| compound | symmetry | system | theory | electron work function [eV] |
|---|---|---|---|---|
| RhSnSr(100) surface | #129 | 11.2 Å film | r2SCAN meta-GGA | 3.09 |
| CaCu4Zn2(101) surface | #139 | 11.7 Å film | r2SCAN+D4 | 4.43 |
| AsCoNb4(101) surface | #124 | 3.9 Å film | DFT (PBEsol) | 4.16 |
| SiTi8(100) surface | #139 | 12.9 Å film | DFT (PBEsol) | 3.64 |
| S2SnSr(100) surface | #31 | 6.2 Å film | HLE17 | 4.08 |
| AgAu2Pd3Sn6(100) surface | #12 | 6.6 Å film | HISS | 4.64 |
| Mo6Ni7(10-11) surface | #166 | 12.1 Å film | TM | 4.50 |
| LaFeCN | P4/nmm | (100) surface, 5.4 Å film | DFT (PBEsol) | 3.09 |